Computed values

crystal  symmetry  functional  volume [Å³/atom]
hexagonal Zr4SnSbN2  P-6m2, hexagonal  DFT (r2SCAN)  17